DFT results

formula & symmetry & system & functional & remark & result \\
\hline
gas-phase dissociation GeH(NMe2)2 → GeH(NMe2) + NMe2 & - & - & ωB97M-V//ωB97X-D3(BJ) & not checked against measurements & bond dissociation energy D_0 1.20 eV \\
a parallel bilayer of WSe2 sliding from AbA BcB to AbA CaC stacking & - & at +4% biaxial strain, sites lettered from the bottom, anions in capitals & r2SCAN+rVV10 & not checked against measurements & shear-type domain boundary energy (Frenkel-Kontorova) 0.848 eV/nm; tensile domain-wall energy per unit length in the FK model 1.348 eV/nm; tensile DW width (FK model) 6.04 nm \\
OH-terminated amorphous Ta$_2$O$_5$ (4.7 OH nm⁻²) & - & reaction [C6H5N]H* + Ru(EtCp)2 → [C6H5N]Ru(EtCp)* + EtCpH (Ru(EtCp)2 = bis(ethylcyclopentadienyl)ruthenium) at a full inhibitor layer of aniline (bound by aniline + OH* → C6H6N* + H2O; 3.9 per nm²), less one molecule per cell,, 1.27 nm² cell & rev-vdW-DF2//r2SCAN+rVV10 & not checked against measurements; crowded by its periodic images; one patch of a glass that a learned potential made; the slab has a lower form & energy barrier with respect to the adsorbed state 2.79 eV \\
platinum tribromide & No. 148 & - & rev-vdW-DF2 & not checked against measurements & harmonic ΔG of formation from Pt(s) + Br$_2$(g) at 200 °C and 1 bar Br$_2$ -0.165 eV atom⁻¹; harmonic ΔG of formation from Pt(s) + Br$_2$(g) at 300 °C and 1 bar Br$_2$ -0.105 eV atom⁻¹; harmonic ΔG of formation from Pt(s) + Br$_2$(g) at 400 °C and 1 bar Br$_2$ -0.046 eV atom⁻¹ \\
Al(CH$_2$CHCH$_2$)I* dissociation into AlI* and CH$_2$CHCH$_2$* on the Al/Co-terminated CoAl(110) surface & - & - & harmonic transition-state theory on optB88-vdW//rev-vdW-DF2 & the same calculation in rev-vdW-DF2 missed its lab check on barriers; an earlier saddle may be higher & 200 °C forward rate constant, log10(k/s⁻¹) 10.2; 300 °C forward rate constant, log10(k/s⁻¹) 10.8; 400 °C forward rate constant, log10(k/s⁻¹) 11.1; log10 of the backward rate constant in site⁻¹ s⁻¹ at 300 °C and unit coverages 8.9 \\
displacement of one H$_2$O from [Cu(H$_2$O)$_6$]²⁺(aq) by C$_4$H$_4$O$_5$²⁻(aq) to form [Cu(C$_4$H$_4$O$_5$)(H$_2$O)$_5$](aq) & - & ligand, in any protonation state: L-malate & PBE0-D3(BJ)/SMD//B3LYP-D4 with no outer waters & the same calculation in ωB97M-V/SMD missed its lab check; the method's mean absolute error on like measurements is 8.8 log units & decadic logarithm of the complexation constant at 25 °C 14.3 \\
lithium- and zirconium-codoped wurtzite GaN, with 2.08% and 4.17% of cation sites occupied, respectively & - & stress-free, one quasi-random Ga45Zr2LiN48 cell, single domain & r2SCAN+rVV10 & this method missed its lab check & piezoelectric charge constant d33 3.7 pm/V; piezoelectric charge constant d31 -1.8 pm/V; piezoelectric charge constant d15 -3.4 pm/V; d33,f (clamped film, along c) 2.66 pm/V \\
elementary step SiCl$_2$F$_2$* → SiClF$_2$* + Cl* on the Ru/Si-terminated (110) surface of RuSi in the CsCl structure type & - & - & r2SCAN+rVV10//rev-vdW-DF2 & not checked against measurements & reaction energy with each species adsorbed separately -0.93 eV \\